| Formula | Space group | Functional | Result |
|---|---|---|---|
| LaRhSbO | P4/nmm, No. 129 | r²SCAN | mean La Bader volume 20.1 Å^3; mean Rh Bader volume 20.2 Å^3; mean Sb Bader volume 26.7 Å^3; mean O Bader volume 13.7 Å^3 |
| Na2PO3F | P212121, No. 19 | r²SCAN | mean Na Bader volume 8.6 Å^3; mean P Bader volume 2.9 Å^3; mean O Bader volume 17.8 Å^3; mean F Bader volume 14.4 Å^3 |
| LaNi5As2 | Immm, No. 71 | r²SCAN | mean La Bader volume 19.9 Å^3; mean Ni Bader volume 12.7 Å^3; mean As Bader volume 16.8 Å^3 |
| Ag2HgSiSe3S | Cm | r²SCAN+rVV10 | mean Ag Bader volume 22.2 Å^3; mean Hg Bader volume 26.0 Å^3; mean Si Bader volume 8.0 Å^3; mean Se Bader volume 29.5 Å^3; mean S Bader volume 26.9 Å^3 |
| VW3Cr2 | P4/mmm, No. 123 | r²SCAN | mean V Bader volume 9.9 Å^3; mean W Bader volume 17.3 Å^3; mean Cr Bader volume 10.8 Å^3 |
| TlInAs2O7 | P-1 | r²SCAN | mean Tl Bader volume 30.5 Å^3; mean In Bader volume 11.6 Å^3; mean As Bader volume 7.9 Å^3; mean O Bader volume 16.0 Å^3 |
| Tl6PaCl12 | R-3 | r²SCAN+rVV10 | mean Tl Bader volume 31.3 Å^3; mean Pa Bader volume 17.7 Å^3; mean Cl Bader volume 32.7 Å^3 |
| CsNaNpBr6 | P-31c | r²SCAN+U | mean Cs Bader volume 40.7 Å^3; mean Na Bader volume 9.8 Å^3; mean Np Bader volume 19.6 Å^3; mean Br Bader volume 43.7 Å^3 |
| RbPa2SbS8 | Cm, No. 8 | r²SCAN+rVV10 | mean Rb Bader volume 25.2 Å^3; mean Pa Bader volume 18.3 Å^3; mean Sb Bader volume 26.5 Å^3; mean S Bader volume 26.9 Å^3 |
| Mg2Rh5GeSi2 | P4/mbm | r²SCAN | mean Mg Bader volume 5.6 Å^3; mean Rh Bader volume 19.8 Å^3; mean Ge Bader volume 14.4 Å^3; mean Si Bader volume 10.5 Å^3 |
| HfRhIrCu | Pmmm, No. 47 | r²SCAN | mean Hf Bader volume 11.6 Å^3; mean Rh Bader volume 16.5 Å^3; mean Ir Bader volume 19.1 Å^3; mean Cu Bader volume 11.7 Å^3 |
| ordered SrZn2Sn1.5Ge0.5 | P-4m2, No. 115 | r²SCAN | mean Sr Bader volume 20.3 Å^3; mean Zn Bader volume 18.9 Å^3; mean Sn Bader volume 30.6 Å^3; mean Ge Bader volume 25.7 Å^3 |
| CaAu11Ga | C2/m | r²SCAN | mean Ca Bader volume 14.3 Å^3; mean Au Bader volume 19.9 Å^3; mean Ga Bader volume 12.2 Å^3 |
| Cu8Si | I4/mmm, No. 139 | r²SCAN | mean Cu Bader volume 11.3 Å^3; mean Si Bader volume 13.0 Å^3 |
| Mn2InCr3Se8 | R-3m, No. 166 | r²SCAN | mean Mn Bader volume 15.7 Å^3; mean In Bader volume 16.1 Å^3; mean Cr Bader volume 11.0 Å^3; mean Se Bader volume 29.5 Å^3 |
| HfTiGe | I4/mmm, No. 139 | r²SCAN | mean Hf Bader volume 16.3 Å^3; mean Ti Bader volume 12.8 Å^3; mean Ge Bader volume 24.1 Å^3 |
| TaMnPt14 | P4/mmm | r²SCAN | mean Ta Bader volume 11.3 Å^3; mean Mn Bader volume 9.5 Å^3; mean Pt Bader volume 16.0 Å^3 |
| Rb2BiScTe4 | P2/m, No. 10 | r²SCAN+rVV10 | mean Rb Bader volume 29.9 Å^3; mean Bi Bader volume 26.2 Å^3; mean Sc Bader volume 12.4 Å^3; mean Te Bader volume 47.5 Å^3 |
| Sc3Ag4Ge2Si2 | Immm, No. 71 | r²SCAN | mean Sc Bader volume 12.2 Å^3; mean Ag Bader volume 19.1 Å^3; mean Ge Bader volume 24.6 Å^3; mean Si Bader volume 17.7 Å^3 |
| SrMgGaSn2 | I-4m2, No. 119 | r²SCAN | mean Sr Bader volume 21.7 Å^3; mean Mg Bader volume 7.6 Å^3; mean Ga Bader volume 26.5 Å^3; mean Sn Bader volume 40.1 Å^3 |
| Tl3CaPu2S6 | C2/m, No. 12 | r²SCAN+rVV10 | mean Tl Bader volume 29.9 Å^3; mean Ca Bader volume 13.5 Å^3; mean Pu Bader volume 19.6 Å^3; mean S Bader volume 29.0 Å^3 |
| SrMg6Sn2 | P4/mmm, No. 123 | r²SCAN | mean Sr Bader volume 21.9 Å^3; mean Mg Bader volume 18.1 Å^3; mean Sn Bader volume 50.9 Å^3 |
| Rh2SnBi | P-6m2, No. 187 | r²SCAN | mean Rh Bader volume 19.1 Å^3; mean Sn Bader volume 19.4 Å^3; mean Bi Bader volume 22.3 Å^3 |
| La2HfPt3Ge4 | P-4m2 | r²SCAN | mean La Bader volume 21.5 Å^3; mean Hf Bader volume 15.4 Å^3; mean Pt Bader volume 24.1 Å^3; mean Ge Bader volume 17.9 Å^3 |